Calculated properties

HSE06 gives C$_{18}$H$_{10}$N$_2$O$_2$S$_2$ (Cc) a theoretical least direct gap of 2.36 eV and a theoretical band gap with spin-orbit coupling of 2.35 eV.